DFT results

crystal & space group & theory & average distance between V and its 12 nearest neighbours [Å] \\
\hline
TaVNi6 & Cmmm & r2SCAN & 2.519 \\